Calculations on Y2Cu2In (space group P4/mbm) with r2SCAN meta-GGA yield a superconducting temperature at other mu star (0.10) of 2.3 K and a superconducting temperature at other mu star (0.16) of 0.84 K.
Calculations on Y5Ge4 (space group Cmce) (at 300 K) with r2SCAN meta-GGA yield a cubic forces at classical thermal displacements percent of harmonic of 17, a four phonon percent of heat carrying phonons scattering of 8 and a tunnelling percent of conductivity of 12.
Calculations on Li6MoN4 (space group P42/nmc) with r2SCAN meta-GGA (remark: without LO-TO splitting) yield a top optical phonon of 885 cm⁻¹.
With r2SCAN and r2SCAN+rVV10, we obtain for Bi2O2(C4O4) (space group C2/m) an electronic permittivity of 4.35, an ionic permittivity of 10.5, a refractive index of 2.09, a birefringence of 0.333, a reflectance below the gap of 0.124 and an electronic polarisability of 20.5 Å³ per formula unit.